- ZrN in P63/mmc: WC (remark: doubtful) average Fermi velocity 4.682 10⁵ m/s